compound; symmetry; theory; ε′(633 nm); imaginary part of the dielectric function at 633 nm
VMnP; No. 189; r²SCAN; -2.3; 26
DyNiGa4; No. 63; r²SCAN; -3.2; 27
Hf2PtCu; No. 11; r²SCAN; -3.3; 20
BaAu; Cmcm; r²SCAN; -4.2; 6.2
MgPd2Sb; No. 225; r²SCAN; 7.6; 12
LaAu2Zn6; No. 123; r²SCAN; -5.0; 33
Ni8GaB2; No. 12; r²SCAN; -7.5; 18
Sr2PdAgN; No. 123; r²SCAN; 5.2; 9.0
Sc5Ir4Ag; No. 123; r²SCAN; -8.8; 12
Ca8Mg2Cu; No. 12; r²SCAN; -8.1; 5.3
Au2In3Ga9; Immm; r²SCAN; -33; 35
Sc2HfInC; No. 123; r²SCAN; 15; 18
SrFeAl9; No. 194; r²SCAN; -4.2; 30
Y2Nb2C3; No. 12; r²SCAN; 2.0; 15
CsKBiO3; No. 15; r²SCAN; 3.6; 0.02
Ta5Al3C; No. 193; r²SCAN; 5.2; 24
Y3InSe2; Immm; r2SCAN+rVV10; 1.6; 12
PdPtAl3; No. 156; r²SCAN; 5.9; 16
MgPtIn2; No. 63; r²SCAN; -2.0; 17
Ti4Mo3Pd; No. 47; r²SCAN; -4.4; 24
VFe6Al; P4/mmm; r²SCAN; 2.8; 22
Zr2Pd9Bi; No. 123; r²SCAN; 13; 28
NiPdCuSn; No. 119; r²SCAN; -3.5; 14
Ta4Ru5In; No. 123; r²SCAN; 15; 19
PdCu4Au5; No. 123; r²SCAN; -11; 9.9
AgAu4; C2/m; r²SCAN; -12; 1.9
TiMnFeSb; F-43m; r²SCAN; 4.0; 32
Hf6Cu7Zn16; No. 225; r²SCAN; -4.2; 19
Pd4AgTe; P21/m; r²SCAN; -5.6; 17
SrCuBi; No. 194; r2SCAN+rVV10; 27; 26
Pa2GeAs3; P-4m2; r²SCAN; 9.9; 26
Y4SbPTe2; No. 10; r2SCAN+rVV10; 6.1; 5.3